[DFT-r2SCAN] orthorhombic Al8Ag2Cu3 (Cmmm): ε_2^inter(0.5 eV) = 42, ε_2^inter(0.75 eV) = 20, ε_2^inter(1 eV) = 15, ε_2^inter(1.25 eV) = 10, ε_2^inter(1.5 eV) = 10, ε_2^inter(2 eV) = 25
[DFT-r2SCAN] tetragonal Sn7MgBa2 (P-4m2): ε_2^inter(0.5 eV) = 53, ε_2^inter(0.75 eV) = 38, ε_2^inter(1 eV) = 40, ε_2^inter(1.25 eV) = 32, ε_2^inter(1.5 eV) = 28, ε_2^inter(2 eV) = 26
[DFT-r2SCAN] Y5PdZn4 (P4/mmm): ε_2^inter(0.5 eV) = 36, ε_2^inter(0.75 eV) = 32, ε_2^inter(1 eV) = 27, ε_2^inter(1.25 eV) = 18, ε_2^inter(1.5 eV) = 17, ε_2^inter(2 eV) = 14
[DFT-r2SCAN] tetragonal RhNiTi6 (I4/mmm): ε_2^inter(0.5 eV) = 87, ε_2^inter(0.75 eV) = 63, ε_2^inter(1 eV) = 46, ε_2^inter(1.25 eV) = 41, ε_2^inter(1.5 eV) = 33, ε_2^inter(2 eV) = 19